Simulation summary

| Compound | System | Theory | Remark | Result |
|---|---|---|---|---|
| HfCl4 on aminated m-HfO2(001) with 3.8 nm⁻² of bridging NH2 and 3.8 nm⁻² of bridging OH | coverage 0.95 × 10¹⁴ cm⁻², molecular state | RPA+rSE@PBEsol//r2SCAN+rVV10 | not checked against measurements; the surface is metastable, as it has a lower form | adsorption energy (negative if bound) -2.46 eV |
| SiCl4 adsorption on Ge(100)-2×1 with a single Cl on each atom of every dimer | coverage 0.78 × 10¹⁴ cm⁻², molecular state | RPA+rSE@PBEsol//r2SCAN+rVV10 | not checked against measurements | adsorption energy (negative if bound) -0.28 eV |
| Ga(NEt2)3 adsorbed on hydroxylated α-Al2O3(0001), with 15.3 bridging OH per nm² | coverage 0.73 × 10¹⁴ cm⁻², molecular state | ωB97M-V//r2SCAN+rVV10 | not checked against measurements; counts from the monomer, though the vapour can be largely dimers; a bond of the surface opens | adsorption energy (negative if bound) -1.46 eV |
| O2 adsorbed on PF3-precovered Ir(111) with 2.9 PF3 per nm² | cell cross-section 1.03 nm^2 | r2SCAN+rVV10//rev-vdW-DF2 | the same calculation in rev-vdW-DF2 missed its lab check on clean surfaces | adsorption energy (negative if bound) -1.52 eV; change in adsorption energy from the clean surface (positive if weaker) 0.03 eV |
| BCl3 on an amorphous SiO2 film surface with [OH] = 4.1 nm⁻² | coverage 0.69 × 10¹⁴ cm⁻², molecular state | CCSD(T)-corrected RPA+rSE//r2SCAN+rVV10 | not checked against measurements; one small patch, and a learned potential made the glass; the surface is metastable, as it has a lower form | adsorption energy (negative if bound) -0.73 eV |
| HfCp2Cl2 adsorbed on amorphous Si3N4 with 4.3 NH2 and 4.3 NH per nm² | coverage 0.86 per nm², intact | RPBE-D3//r2SCAN+rVV10 | not checked against measurements; one small patch, and a learned potential made the glass; the surface is metastable, as it has a lower form | adsorption energy (negative if bound) -0.98 eV |
| tricarbonyl(1,3-cyclohexadiene)ruthenium adsorbed on bare Mo(110) | coverage 0.89 × 10¹⁴ cm⁻², molecular state | r2SCAN+rVV10 | this method missed its lab check | adsorption energy (negative if bound) -5.62 eV |
| Ta(NMe2)5 adsorbed on hydroxylated rutile SnO2(110), with 4.7 terminal OH and 4.7 bridging OH per nm² | coverage 0.78 × 10¹⁴ cm⁻², molecular state | RPBE-D3//r2SCAN+rVV10 | not checked against measurements; the gap nearly closes, so it's sensitive to the cell and method; depends on the slab's thickness | adsorption energy (negative if bound) -0.96 eV |
| SiH4 on a GaN(10-10) slab terminated by one NH2 per top Ga atom and one H per top N atom | coverage 1.01 × 10¹⁴ cm⁻², molecular state | RPBE-D3//r2SCAN+rVV10 | not checked against measurements | adsorption energy (negative if bound) -0.26 eV |
| HI adsorbed on Si(100)-(2×1), with one OH and one H on each dimer, and every OH on the same side of the row | coverage 0.85 per nm², intact | r2SCAN+rVV10 | not checked against measurements; at best metastable, as a reacted form is lower in r2SCAN+rVV10 | adsorption energy (negative if bound) -0.31 eV |
| adsorbed Al(CH3)F2 on Rh(211) | - | rev-vdW-DF2 | this method missed its lab check; some starts fell apart, so it may be short-lived | adsorption energy (negative if bound) -1.86 eV; formation energy (against Al(s), CH4(g), HF(g) and H2(g)) -3.92 eV |
| H2 on the chlorinated rutile TiO2(110) surface carrying 2.6 terminal and 2.6 bridging Cl atoms per nm² | coverage 0.87 × 10¹⁴ cm⁻², molecular state | rev-vdW-DF2//r2SCAN+rVV10 | not checked against measurements; depends on the slab's thickness | adsorption energy (negative if bound) -0.16 eV |